Simulation summary

[HSE06 on r2SCAN geometries] InGaZnO4 in the amorphous state, Ga atom (bonded to 5 O; to 6 O without the defect; 2.49 Å from the defect) at an O vacancy holding one H (charge -1; as H on metal; the missing O was bonded to 1 In and 3 Ga; nearest metals Ga at 2.0 Å, Ga at 2.2 Å, Ga at 2.5 Å, In at 2.5 Å and In at 2.9 Å) (remark: such values missed their lab check; a learned potential made the glass; metals trap two of the electrons, and in HSE06 such forms are almost never as stable as charge +1): nuclear quadrupole coupling constant C_Q of ⁷¹Ga = 19.0 MHz
[DFT (r2SCAN)] amorphous Ga2O3, Ga atom (bonded to 4 O; 2.46 Å from the defect) at interstitial H (charge +1; as a hydroxyl; nearest metals Ga at 2.4 Å, Ga at 2.5 Å, Ga at 2.8 Å, Ga at 3.3 Å and Ga at 3.3 Å) (remark: such values missed their lab check; a learned potential made the glass; includes a lasting rearrangement of the glass): nuclear quadrupole coupling constant C_Q of ⁷¹Ga = -27.5 MHz, EFG asymmetry parameter η = 0.12